Simulation summary

LDA gives a neutral B interstitial in IrIn5 in I4/mcm (24-atom cell) a density of states within about 0.4 eV of the Fermi level of 0.285 states/eV per atom.
r2SCAN gives Al substituting for Sn in AuSnBi in P3m1 (1 in 9) a density of states within about 0.4 eV of the Fermi level of 0.481 states/eV per atom.
HSE03 predicts that Bi replacing Ti in GaTi2N MAX phase (substituted fraction x = 1/16) has a density of states within about 0.4 eV of the Fermi level of 0.375 states/eV per atom.
PBEsol predicts that a neutral Ga vacancy (11-fold site) in Mn3Ga4 in R-3m (28-atom cell) has a density of states within about 0.4 eV of the Fermi level of 0.621 states/eV per atom, a spin polarisation near the Fermi level of -34.52 %, a net spin moment of the cell of 30.67 μB and a largest spin moment on one atom of 2.892 μB.
PBEsol predicts that Ag substituting for Ru in Ta6VRu in I4/mmm (1 in 4) has a density of states within about 0.4 eV of the Fermi level of 0.945 states/eV per atom.
PBEsol predicts that Ga substituting for B in W2B in I4/mcm (1 in 8) has a density of states within about 0.4 eV of the Fermi level of 0.558 states/eV per atom.
OFR2 gives Pb replacing Sb in RhLa6Sb2 in P31m (substituted fraction x = 1/6) a density of states within about 0.4 eV of the Fermi level of 1.199 states/eV per atom.
HSE06 gives a neutral Ge-on-Sn antisite (site 5 of 5) in Sn5Ge9 in Cm (42-atom supercell) a density of states within about 0.4 eV of the Fermi level of 0.039 states/eV per atom.
r2SCAN gives Hf replacing Mo in γ-MoC in P-6m2 (substituted fraction x = 1/18) a density of states within about 0.4 eV of the Fermi level of 0.283 states/eV per atom.
HSE06 predicts that a neutral Co vacancy in Ni4CoHf in F-43m (24-atom supercell) has a density of states within about 0.4 eV of the Fermi level of 0.370 states/eV per atom, a spin polarisation near the Fermi level of -26.26 %, a net spin moment of the cell of 10.28 μB and a largest spin moment on one atom of 1.905 μB.
PBEsol predicts that In replacing Ge in Fe2ThGe2 in I4/mmm (substituted fraction x = 1/10) has a density of states within about 0.4 eV of the Fermi level of 0.846 states/eV per atom.
HSE06 gives Hf replacing Ti (next to 2 Al and 10 Ti) in AlTi8 in I4/mmm (substituted fraction x = 1/24) a density of states within about 0.4 eV of the Fermi level of 0.750 states/eV per atom.
r²SCAN+D3(BJ) gives a neutral Bi-on-Pt antisite (next to 4 Bi and 8 Pt) in BiPt6Mg in P4/mmm (32-atom supercell) a density of states within about 0.4 eV of the Fermi level of 0.561 states/eV per atom.
PBEsol gives Pt replacing Ir (9-fold site) in Sn7Ir5 in I4mm (substituted fraction x = 1/15) a density of states within about 0.4 eV of the Fermi level of 0.363 states/eV per atom.
PBEsol predicts that Zr3AlS in Cmcm has a density of states within about 0.4 eV of the Fermi level of 0.711 states/eV per atom.
vdW-DF3-opt1 predicts that ordered Zr0.5Ti1.5Ge in I4mm has a density of states within about 0.4 eV of the Fermi level of 0.984 states/eV per atom.